Computed values

Calculations on tetragonal As2Ga2NbTi (P4mm) with r²SCAN yield a B0 of 124 GPa.
With MACE-MPA-0 (machine-learned potential), we obtain for trigonal Al2Hf6O (P-3m1) a B0 of 134 GPa.
With PBEsol, we obtain for tetragonal NiRuSc2 (P4/mmm) a B0 of 137 GPa.
Calculations on tetragonal Ag2GaPd4Zn (P4/mmm) with PBEsol yield a B0 of 160 GPa.